First-principles data

Crystal; Case; Functional; Remark; ¹⁷O quadrupolar coupling constant C_Q [MHz]; Asymmetry parameter of the nuclear quadrupole interaction
amorphous phase of In-Ga-Zn-O with 1:3:6 cation stoichiometry; "O atom (bonded to 5 Zn; 2.90 Å from the defect) at an O vacancy (charge 0; the missing O was bonded to 1 Ga and 3 Zn; nearest metals Zn at 1.5 Å, Ga at 1.6 Å, Zn at 2.0 Å, Zn at 2.7 Å and Zn at 3.5 Å)"; r²SCAN; "such values missed their lab check; a learned potential made the glass"; 3.81; 0.83